DFT results

At the revPBE+D3(BJ) level, Zn6S2Se3Te (P3m1) (+4.5% shear strain between [0001] and [1-100]) shows a hole mass (harmonic mean over directions) of 0.303 m_e.